Formula, System, Functional, Result
an isolated pair of neutral N and Cs atoms, lowest electronic state found, scalar-relativistic r2SCAN, highest occupied orbital energy (1.8 Å apart) -4.27 eV; highest occupied orbital energy (2 Å apart) -3.70 eV; highest occupied orbital energy (2.2 Å apart) -3.12 eV
"H–In pair (neutral atoms, isolated)", most stable electronic state found, scalar-relativistic r2SCAN, highest occupied orbital energy (0.6 Å apart) -4.05 eV; highest occupied orbital energy (0.7 Å apart) -3.94 eV; highest occupied orbital energy (0.8 Å apart) -3.82 eV; highest occupied orbital energy (0.9 Å apart) -3.91 eV; highest occupied orbital energy (1 Å apart) -4.04 eV; highest occupied orbital energy (1.1 Å apart) -4.19 eV
"Pd–In pair (neutral atoms, isolated)", most stable electronic state found, scalar-relativistic r2SCAN, highest occupied orbital energy (0.35 Å apart) -4.66 eV; highest occupied orbital energy (0.4 Å apart) -4.10 eV; highest occupied orbital energy (0.45 Å apart) -4.45 eV; highest occupied orbital energy (0.5 Å apart) -5.01 eV; highest occupied orbital energy (0.6 Å apart) -4.54 eV; highest occupied orbital energy (0.7 Å apart) -2.44 eV
"Sr–Y pair (neutral atoms, isolated)", most stable electronic state found, scalar-relativistic r2SCAN, highest occupied orbital energy (0.7 Å apart) -3.97 eV; highest occupied orbital energy (0.8 Å apart) -4.11 eV; highest occupied orbital energy (0.9 Å apart) -4.19 eV; highest occupied orbital energy (1 Å apart) -4.07 eV; highest occupied orbital energy (1.1 Å apart) -4.00 eV; highest occupied orbital energy (1.2 Å apart) -3.47 eV
"Na–Cr pair (neutral atoms, isolated)", most stable electronic state found, scalar-relativistic r2SCAN, highest occupied orbital energy (0.45 Å apart) -4.22 eV; highest occupied orbital energy (0.5 Å apart) -4.54 eV; highest occupied orbital energy (0.6 Å apart) -4.68 eV; highest occupied orbital energy (0.7 Å apart) -4.56 eV; highest occupied orbital energy (0.8 Å apart) -4.29 eV; highest occupied orbital energy (0.9 Å apart) -4.24 eV
"B–Cd pair (neutral atoms, isolated)", most stable electronic state found, scalar-relativistic r2SCAN, highest occupied orbital energy (1.5 Å apart) -5.00 eV; highest occupied orbital energy (1.6 Å apart) -4.88 eV; highest occupied orbital energy (1.8 Å apart) -4.82 eV; highest occupied orbital energy (2 Å apart) -4.63 eV; highest occupied orbital energy (2.2 Å apart) -4.47 eV
"Ni–Re pair (neutral atoms, isolated)", most stable electronic state found, scalar-relativistic r2SCAN, highest occupied orbital energy (0.8 Å apart) -4.77 eV; highest occupied orbital energy (0.9 Å apart) -4.75 eV; highest occupied orbital energy (1 Å apart) -4.65 eV; highest occupied orbital energy (1.1 Å apart) -4.50 eV; highest occupied orbital energy (1.2 Å apart) -4.31 eV; highest occupied orbital energy (1.3 Å apart) -4.12 eV
"B–Mo pair (neutral atoms, isolated)", most stable electronic state found, scalar-relativistic r2SCAN, highest occupied orbital energy (0.125 Å apart) -4.67 eV; highest occupied orbital energy (0.15 Å apart) -4.78 eV; highest occupied orbital energy (0.2 Å apart) -4.91 eV; highest occupied orbital energy (0.25 Å apart) -4.46 eV; highest occupied orbital energy (0.3 Å apart) -4.45 eV; highest occupied orbital energy (0.35 Å apart) -4.32 eV
"Cs–Pt pair (neutral atoms, isolated)", most stable electronic state found, scalar-relativistic r2SCAN, highest occupied orbital energy (0.4 Å apart) -3.52 eV; highest occupied orbital energy (0.45 Å apart) -3.94 eV; highest occupied orbital energy (0.5 Å apart) -3.48 eV; highest occupied orbital energy (0.6 Å apart) -3.97 eV; highest occupied orbital energy (0.7 Å apart) -3.20 eV; highest occupied orbital energy (0.8 Å apart) -2.30 eV
an isolated pair of neutral B and Se atoms, lowest electronic state found, scalar-relativistic r2SCAN, highest occupied orbital energy (0.35 Å apart) -2.42 eV; highest occupied orbital energy (0.4 Å apart) -2.24 eV; highest occupied orbital energy (0.45 Å apart) -2.25 eV; highest occupied orbital energy (0.5 Å apart) -2.23 eV; highest occupied orbital energy (0.6 Å apart) -2.18 eV; highest occupied orbital energy (0.7 Å apart) -2.28 eV
"Y–Tc pair (neutral atoms, isolated)", most stable electronic state found, scalar-relativistic r2SCAN, highest occupied orbital energy (1.3 Å apart) -4.36 eV; highest occupied orbital energy (1.4 Å apart) -3.62 eV; highest occupied orbital energy (1.5 Å apart) -3.10 eV; highest occupied orbital energy (1.6 Å apart) -2.75 eV; highest occupied orbital energy (1.8 Å apart) -3.41 eV; highest occupied orbital energy (2 Å apart) -3.33 eV
an isolated pair of neutral As and Rh atoms, lowest electronic state found, scalar-relativistic r2SCAN, highest occupied orbital energy (0.3 Å apart) -4.84 eV; highest occupied orbital energy (0.35 Å apart) -5.38 eV; highest occupied orbital energy (0.4 Å apart) -6.09 eV; highest occupied orbital energy (0.45 Å apart) -5.93 eV; highest occupied orbital energy (0.5 Å apart) -5.05 eV; highest occupied orbital energy (0.6 Å apart) -4.69 eV
"Mo–Xe pair (neutral atoms, isolated)", most stable electronic state found, scalar-relativistic r2SCAN, highest occupied orbital energy (0.8 Å apart) -4.01 eV; highest occupied orbital energy (0.9 Å apart) -3.46 eV; highest occupied orbital energy (1 Å apart) -3.97 eV; highest occupied orbital energy (1.1 Å apart) -4.11 eV; highest occupied orbital energy (1.2 Å apart) -4.63 eV; highest occupied orbital energy (1.3 Å apart) -4.87 eV
"F–Hg pair (neutral atoms, isolated)", most stable electronic state found, scalar-relativistic r2SCAN, highest occupied orbital energy (1.2 Å apart) -2.70 eV; highest occupied orbital energy (1.3 Å apart) -3.57 eV; highest occupied orbital energy (1.4 Å apart) -4.38 eV; highest occupied orbital energy (1.5 Å apart) -5.05 eV; highest occupied orbital energy (1.6 Å apart) -5.59 eV; highest occupied orbital energy (1.8 Å apart) -6.38 eV
"P–Ag pair (neutral atoms, isolated)", most stable electronic state found, scalar-relativistic r2SCAN, highest occupied orbital energy (2 Å apart) -5.74 eV; highest occupied orbital energy (2.2 Å apart) -5.73 eV
"He–Sc pair (neutral atoms, isolated)", most stable electronic state found, scalar-relativistic r2SCAN, highest occupied orbital energy (1.2 Å apart) -3.78 eV; highest occupied orbital energy (1.3 Å apart) -3.69 eV; highest occupied orbital energy (1.4 Å apart) -3.60 eV; highest occupied orbital energy (1.5 Å apart) -3.54 eV; highest occupied orbital energy (1.6 Å apart) -3.50 eV; highest occupied orbital energy (1.8 Å apart) -3.47 eV
"O–As pair (neutral atoms, isolated)", most stable electronic state found, scalar-relativistic r2SCAN, highest occupied orbital energy (1 Å apart) -3.09 eV; highest occupied orbital energy (1.1 Å apart) -3.29 eV; highest occupied orbital energy (1.2 Å apart) -3.57 eV; highest occupied orbital energy (1.3 Å apart) -3.89 eV; highest occupied orbital energy (1.4 Å apart) -4.22 eV
an isolated pair of neutral Ge and Hg atoms, lowest electronic state found, scalar-relativistic r2SCAN, highest occupied orbital energy (0.35 Å apart) -3.58 eV; highest occupied orbital energy (0.4 Å apart) -4.90 eV; highest occupied orbital energy (0.45 Å apart) -5.46 eV; highest occupied orbital energy (0.5 Å apart) -5.33 eV; highest occupied orbital energy (0.6 Å apart) -5.43 eV; highest occupied orbital energy (0.7 Å apart) -5.80 eV
"H–Ba pair (neutral atoms, isolated)", most stable electronic state found, scalar-relativistic r2SCAN, highest occupied orbital energy (0.6 Å apart) -2.84 eV; highest occupied orbital energy (0.7 Å apart) -2.89 eV; highest occupied orbital energy (0.8 Å apart) -2.89 eV; highest occupied orbital energy (0.9 Å apart) -2.85 eV; highest occupied orbital energy (1 Å apart) -2.81 eV; highest occupied orbital energy (1.1 Å apart) -2.79 eV
an isolated pair of neutral Ne and Cr atoms, lowest electronic state found, scalar-relativistic r2SCAN, highest occupied orbital energy (0.125 Å apart) -6.02 eV; highest occupied orbital energy (0.15 Å apart) -5.50 eV; highest occupied orbital energy (0.2 Å apart) -4.16 eV; highest occupied orbital energy (0.25 Å apart) -3.98 eV; highest occupied orbital energy (0.3 Å apart) -4.23 eV; highest occupied orbital energy (0.35 Å apart) -4.59 eV
"Li–Cr pair (neutral atoms, isolated)", most stable electronic state found, scalar-relativistic r2SCAN, highest occupied orbital energy (0.3 Å apart) -4.78 eV; highest occupied orbital energy (0.35 Å apart) -4.84 eV; highest occupied orbital energy (0.4 Å apart) -4.98 eV; highest occupied orbital energy (0.45 Å apart) -5.20 eV; highest occupied orbital energy (0.5 Å apart) -4.91 eV; highest occupied orbital energy (0.6 Å apart) -4.55 eV
an isolated pair of neutral Se and Cs atoms, lowest electronic state found, scalar-relativistic r2SCAN, highest occupied orbital energy (2.2 Å apart) -3.91 eV; highest occupied orbital energy (2.4 Å apart) -4.58 eV; highest occupied orbital energy (2.6 Å apart) -4.31 eV
an isolated pair of neutral Pt atoms, lowest electronic state found, scalar-relativistic r2SCAN, highest occupied orbital energy (0.45 Å apart) -3.76 eV; highest occupied orbital energy (0.5 Å apart) -4.89 eV; highest occupied orbital energy (0.6 Å apart) -5.72 eV; highest occupied orbital energy (0.7 Å apart) -5.86 eV; highest occupied orbital energy (0.8 Å apart) -5.56 eV; highest occupied orbital energy (0.9 Å apart) -5.45 eV
"Cr–Tl pair (neutral atoms, isolated)", most stable electronic state found, scalar-relativistic r2SCAN, highest occupied orbital energy (0.7 Å apart) -3.72 eV; highest occupied orbital energy (0.8 Å apart) -3.76 eV; highest occupied orbital energy (0.9 Å apart) -3.87 eV; highest occupied orbital energy (1 Å apart) -3.90 eV; highest occupied orbital energy (1.1 Å apart) -4.18 eV; highest occupied orbital energy (1.2 Å apart) -4.69 eV